First-principles data

DFT-r2SCAN predicts that a PtLuP(11-20) slab (space group P-6m2, no. 187) (t_film = 8.1 Å) has a N(E) within ~0.2 eV of EF of 0.313 states/eV per atom.

r²SCAN+SOC gives a WNbTa2C3(11-20) slab (space group R3m, no. 160) (t_film = 6.2 Å) a N(E) within ~0.2 eV of EF of 0.541 states/eV per atom.

DFT (LDA) gives a Bi2Sc4O(100) slab (space group I4/mmm, no. 139) (t_film = 4.3 Å) a N(E) within ~0.2 eV of EF of 1.706 states/eV per atom.

DFT-PBEsol predicts that an In4NiCa(110) slab (space group Cmcm, no. 63) (t_film = 8.5 Å) has a N(E) within ~0.2 eV of EF of 0.627 states/eV per atom.